| crystal | space group | case | method | remark | result |
|---|---|---|---|---|---|
| mullite-type Bi2Ga2Al2O9 | - | - | Boltzmann equation in r2SCAN+U | - | share of the lattice thermal conductivity that is tunnelling between modes in r2SCAN+U at 300 K 6.9 %; ratio of the best direction's lattice thermal conductivity to the worst's at 300 K by the Boltzmann equation in r2SCAN+U 1.43; lattice thermal conductivity in its worst direction at 300 K by the Boltzmann equation in r2SCAN+U 5.45 W/(m K); mean width of the phonons, as a share of their frequency, in r2SCAN+U at 300 K 1.6 %; mean lattice thermal conductivity at 300 K by the Boltzmann equation in r2SCAN+U 6.51 W/(m K) |
| Ag2CdGeTe2Se2 | C2 | - | Boltzmann equation in r2SCAN | - | share of the lattice thermal conductivity that is tunnelling between modes in r2SCAN at 300 K 16.83 %; ratio of the best direction's lattice thermal conductivity to the worst's at 300 K by the Boltzmann equation in r2SCAN 1.22; lattice thermal conductivity in its worst direction at 300 K by the Boltzmann equation in r2SCAN 0.56 W/(m K); mean width of the phonons, as a share of their frequency, in r2SCAN at 300 K 7.4 %; mean lattice thermal conductivity at 300 K by the Boltzmann equation in r2SCAN 0.64 W/(m K) |
| K2GeSe3 | P-1 | - | DD-RSH-CAM with spin-orbit coupling | - | computed band gap 3.59 eV |
| In5Se5Br | Pmn2_1 | - | HSE06 | - | complexity factor of the electrons in HSE06 2.5; electron mass in HSE06, in the lightest direction 0.30 mₑ; electron mass in HSE06, in the heaviest direction 0.72 mₑ; least vertical distance from the electrons' band to the next, near its edge, in HSE06 0.00 eV; assured complexity factor of the electrons in HSE06 2.5; assured density-of-states mass of the electrons in HSE06 0.87 mₑ |
| LiMg2Ag2(021) slab | Cmcm | - | r2SCAN | - | surface energy 0.91 J/m² |
| La2SeS2(0001) slab | P-3m1 | - | r2SCAN | - | ionization potential 6.32 eV |
| Sc2WO6 | P4_2/mnm | - | r2SCAN | - | bulk modulus 201 GPa |
| chalcopyrite ZnGeP2(102) slab | - | - | r2SCAN | - | surface energy 0.93 J/m² |
| ZrSnO4 | P2/c | temperature: 300 | HSE06 | - | lattice thermal conductivity in its best direction at 300 K by the Boltzmann equation in HSE06 15.27 W/(m K); mean lattice thermal conductivity with one isotope of each element at 300 K by the Boltzmann equation in HSE06 13.82 W/(m K); share of the heat-carrying phonons' scattering that is by four-phonon collisions at 300 K by the Boltzmann equation in HSE06 2.5 %; free path beyond which half of the heat is carried at 300 K by the Boltzmann equation in HSE06 54.0 nm; lattice thermal conductivity along a at 300 K by the Boltzmann equation in HSE06 14.85 W/(m K); lattice thermal conductivity along b at 300 K by the Boltzmann equation in HSE06 11.14 W/(m K) |
| Zr4CN3 | R-3m | species: O2 | r2SCAN | - | energy given off on taking up O2 9.03 eV per molecule; mass that the first step takes up as O2 7.6 % |
| Cu5Zn2Ge(101) slab | I4/mmm | - | r2SCAN | - | work function 4.58 eV |
| skippenite (Bi2TeSe2) | R-3m | - | r2SCAN+D4 | - | net moment 0.00 μB per atom |
| NaCuGe | I4/mmm | - | r2SCAN, harmonic | - | lowest optical phonon at Γ (negative if imaginary) by r2SCAN 59 cm⁻¹; highest phonon at Γ without the LO shift by r2SCAN 249 cm⁻¹; lowest phonon among the waves that double the cell (negative if imaginary) by r2SCAN 32 cm⁻¹; most imaginary phonon (negative, or 0 if there is none) by r2SCAN 0 cm⁻¹; top of the phonon spectrum by r2SCAN 275 cm⁻¹; mean phonon frequency by r2SCAN 144 cm⁻¹ |
| Ta3Te4(12-30) slab | P6_3/m | - | r2SCAN+rVV10 | - | surface energy 0.77 J/m² |
| ZnPt3O6 | Cmmm | - | r2SCAN+rVV10 | - | bulk modulus 227 GPa |
| SmSnBi | Cmcm | - | r2SCAN+rVV10, for the best-conducting or the mean polarisation | above a zero of ε1 at 3.21 eV that is too damped to count | energy of the lowest plasmon for the best-conducting or the mean polarisation 13.96 eV |
| MgCd2ZnTe4 | I-4 | gap: HSE06, wavelength: 248, period: 100, width: 30, height: 250 | r2SCAN with the gap of HSE06, with independent particles | - | film's refractive index n at 248 nm 3.09; film's extinction coefficient k at 248 nm 1.92 |
| Cu2MgSiSe3S | Cm | - | HSE06 | - | computed band gap 2.27 eV |
| CsSmMnSe3 | Cmcm | - | r2SCAN | 4f moments left out | net moment 0.00 μB per atom |
| Sc2Sn5 | Pmmn | - | PBEsol | - | density 6.91 g/cm³; energy above competing phases 1 meV/atom; states at Fermi level 0.41 per eV per atom |
| Sc3HfSi8 | Pmm2 | - | r2SCAN | - | density 4.47 g/cm³; energy above competing phases 48 meV/atom; cohesive energy 5.18 eV/atom; states at Fermi level 0.29 per eV per atom |
| Bi2SiO5 | Cmc21 | (010) surface | r2SCAN | - | surface energy 0.69 J/m² |
| Ca6HfO8 | Fm-3m | - | r2SCAN | - | net moment 0.00 μB per atom |
| CdZn4Se4S | Imm2 | - | r2SCAN | - | lattice thermal conductivity along a at 300 K by the Boltzmann equation in r2SCAN 11.04 W/(m K); lattice thermal conductivity along b at 300 K by the Boltzmann equation in r2SCAN 8.23 W/(m K); lattice thermal conductivity along c at 300 K by the Boltzmann equation in r2SCAN 9.35 W/(m K); free path beyond which half of the heat is carried at 300 K by the Boltzmann equation in r2SCAN 197.1 nm; mean lattice thermal conductivity with one isotope of each element at 300 K by the Boltzmann equation in r2SCAN 9.84 W/(m K); share of the heat-carrying phonons' scattering that is by four-phonon collisions in r2SCAN at 300 K 16.5 % |